We ran rev-vdW-DF2//r²SCAN+rVV10 on the reaction O-Fe(iPr-amd)* + HCOOH → O-Fe(O2CH)* + HiPr-amd (co-reactant's ligand exchange; following O-H* + Fe(iPr-amd)2 → O-Fe(iPr-amd)* + HiPr-amd; the grafted Fe is bonded to one O and one OH of the surface; iPr-amd = N,N'-diisopropylacetamidinato) on α-cristobalite SiO2(101) with 4.9 single silanols per nm² (1.63 nm² cell) (remark: r2SCAN+rVV10 missed its lab check on barriers; a lower path may exist) and found that its ΔE‡ (from the adsorbed state) is 0.13 eV, its apparent activation energy (TS relative to the separated reactants) is -0.54 eV, its backward barrier from the adsorbed products is 0.52 eV and its effective energy barrier including the desorption step (largest climb from any state to any later state) is 1.20 eV.

When the reaction SiCl3* → SiCl2* + Cl* (further dissociation; following Si2Cl6 → SiCl3* + SiCl3*; the grafted Si is bonded to one Ge of the surface; SiCl3 = trichlorosilyl) on bare Ge(100), with buckled dimers (p(2×2)) (1.28 nm² cell) is calculated with rev-vdW-DF2//r²SCAN+rVV10 (remark: not checked against measurements; the saddle may be that of another motion), the activation energy is 1.02 eV and the barrier for the reverse reaction is 0.82 eV.